Calculated properties

Q: What does PET-OMat-S (machine-learned potential) give for trigonal SnSi₅ (No. 156)?
A: The wavenumber of the lowest-lying optical phonon at the Brillouin zone centre (negative if imaginary) is 65.57 1/cm.